formula, symmetry, system, functional, isomer shift δ at the Gd site referred to a source embedded in SmPd3 [mm/s], quadrupolar coupling constant at the Gd nucleus [mm/s], electric field gradient (EFG) Vzz at gadolinium nuclei [×10²¹ V/m²], asymmetry parameter of the electric field gradient at Gd
YGdRb2Se4, P-3m1, gadolinium-155 Mössbauer spectra, r2SCAN+rVV10, 0.52, 1.18, 2.67, 0.02